{"compound": "simple cubic elemental phosphorus", "method": "LDA", "bulk modulus [GPa]": 124, "lab value": "bulk modulus 70.7 GPa (6-coordinate, high-pressure phase)"}
{"compound": "Au2In2SnSb", "space_group": "No. 160", "method": "r2SCAN", "density of states within about 0.2 eV of the Fermi level [states/eV per atom]": 0.306}
{"compound": "FrNa2Ag3Sb2", "space_group": "R-3m", "method": "PBEsol", "computed band gap [eV]": 0.4}
{"compound": "La2CoSn", "space_group": "Pnma", "method": "HSE06", "remark": "doubtful: it includes the strain energy of another functional's geometry", "formation energy [eV per atom]": -0.5}
{"compound": "VNi6Si", "space_group": "P4/mmm", "system": "+1.6% uniaxial strain along [100]", "method": "PBEsol", "density of states within about 0.2 eV of the Fermi level [states/eV per atom]": 0.772, "energy relative to the unstrained cell [meV/atom]": 1.780, "uniaxial stress, positive in tension [GPa]": 3.451}
{"compound": "CdGeTeO6", "space_group": "No. 162", "method": "HSE06", "computed band gap [eV]": 0.0}
{"compound": "MgZn2O3", "space_group": "No. 156", "system": "+2.4% uniaxial strain along [11-20]", "method": "r2SCAN+D3(BJ)", "volume [Å³ per atom]": 12}
{"compound": "Hf2CrIr", "space_group": "No. 123", "method": "r2SCAN+rVV10", "computed band gap [eV]": 0.0}
{"compound": "NbCo2Si", "space_group": "No. 225", "method": "HSE03", "net magnetic moment [μB per atom]": 0.7}
{"compound": "CdCo2AsP", "space_group": "No. 107", "method": "MACE-MPA-0 (machine-learned potential)", "lowest optical phonon at the zone centre (negative if imaginary) [cm⁻¹]": 87.24}
{"compound": "6H-zinc monosulfide", "system": "+3% uniaxial strain along [11-20]", "method": "PBEsol", "hole mass (harmonic mean over directions) [m_e]": 0.388, "energy relative to the unstrained cell [meV/atom]": 4.699, "uniaxial stress, positive in tension [GPa]": 2.703, "lab value": "unstrained ZnS (phase not stated): hole mass 0.59 m_e"}
{"compound": "Ag3MnF7", "space_group": "No. 8", "method": "PBEsol", "volume [Å³ per atom]": 14}